Simulation summary

PBEsol gives rhombohedral YAl3O6 [#146] a computed VBM–CBM gap of 4.84 eV.